Simulation summary

TcTi2O6 [#136] was studied in r2SCAN+U, where its formation energy per atom equals -2.78 eV/atom.
Lu2Ba3O6 [#139] was studied in py-sc-fermi, on r2SCAN's energies with HSE06's band edges, where its base-10 logarithm of the donor concentration in solid solution (atoms/cm³) equals 19.9.
Experiment gives NiBi (hexagonal, P63/mmc) a formation enthalpy of -7.7 kJ/mol (298 K). nickel bismuthide [#63] was studied in r²SCAN, where its formation energy per atom equals 0.14 eV/atom.
Within r²SCAN, VAl2O4(121) [#74] (remark: may be polar) is found to have a specific surface energy of 1.67 J/m^2.
GdSc22CrTe12Se24 [Pmm2] was studied in r2SCAN+rVV10, where its formation energy per atom equals -1.72 eV/atom.
The (001) surface of Pr3Sm2Ge3 [I4cm] was studied in r²SCAN, where its specific surface energy equals 0.87 J/m^2.
Experiment gives SrO (NaCl structure, Fm-3m) a smallest direct gap of 5.79 eV (2 K, at X). Within HSE06, strontium oxide [#194] is found to have a calculated minimum direct band gap of 4.53 eV.
Within r²SCAN, Si2P2H7 [#2] is found to have an electronic part of the relative permittivity at the r²SCAN level of 3.18.
Within HSE06+D3, Sn3GaI5Cl4 [#147] is found to have a formation energy per atom of -0.80 eV/atom.
Al4Cu9K [#140] was studied in a learned potential, on a structure that the potential relaxed and DFT didn't, where its volume of the MLFF-optimized structure without DFT optimization equals 14.70 Å³/atom, its formation energy from a machine-learning potential on its own relaxed structure without DFT relaxation equals -0.073 eV/atom and its ML-potential decomposition energy (negative if stable, structure relaxed by the potential and not by DFT) equals 115 meV per atom.
Ca2CsCl5(01-1) [#2] was studied in r2SCAN+rVV10, where its specific surface energy equals 0.24 J/m^2.
MgGeAs2 [I-42d] was studied in r²SCAN, where its compression modulus equals 60 GPa.
PtLa [#194] was studied in r²SCAN, where its compression modulus equals 87 GPa.
Within r2SCAN+rVV10, Cs6Pb5InBr18 [P21] is found to have a total magnetic moment per atom of 0.00 Bohr magnetons per atom.
Mn4TaHf(21-30) [#187] was studied in r²SCAN, where its specific surface energy equals 2.43 J/m^2.
Within r²SCAN, Sn3CuNi16GePTeSe [#107] is found to have a ρ of 8.91 g/cc, a decomposition energy (negative if stable) of 24 meV per atom, a cohesive energy of the solid of 4.39 eV/atom and a DOS at EF of 0.41 per eV per atom.
Within HSE06, CoFeSi2 [#225] is found to have a calculated bandgap of 0.00 eV.
CoLi2N [#164] was studied in a learned potential, on slabs that it relaxed and DFT didn't, where its ⟨γ⟩_Wulff (MLIP-relaxed slabs, not DFT-relaxed) equals 0.74 J/m^2, its relative area of the predominant {hkl} family on the equilibrium crystal shape (ECS), from MLIP-optimized slabs without DFT reoptimization equals 78 %, its equilibrium crystal shape (ECS) flatness (slabs relaxed by ML potential, not DFT) equals 1, its elongation of the Wulff polyhedron based on surface slabs relaxed by a machine-learned force field instead of DFT equals 2.71 and its ECS sphericity from MLFF-relaxed slabs without DFT relaxation equals 0.82.
Within r2SCAN+rVV10, K3YRh2Te6 [C2/m] is found to have a total magnetic moment per atom of 0.00 Bohr magnetons per atom.
The (100) surface of ZrSiO4 [I41/amd] was studied in r²SCAN, where its specific surface energy equals 1.08 J/m^2.
Th3SrCN3 [#221] was studied in HSEsol, where its calculated bandgap equals 0.00 eV.
TiFe14Co26Ni4Cu2Ga16Ge [Pm] was studied in r²SCAN (remark: the magnetic order is undecided), where its total magnetic moment per atom equals 1.18 Bohr magnetons per atom.
Sr2KSi2PN6(100) [#14] was studied in r²SCAN, where its specific surface energy equals 0.26 J/m^2.
RuTi2O6 [#51] was studied in r²SCAN, where its volume per atom equals 10.5 Å³/atom.